DFT results

At the PBEsol level, the (010) surface plane of HgCd₂S₂Se [No. 44] (8.4 Å thin film) shows a specific surface energy of 0.3 J m⁻².